rVV10 gives BaAl2PtAu (I4mm, no. 107) an enthalpy of formation of -0.8 eV atom⁻¹.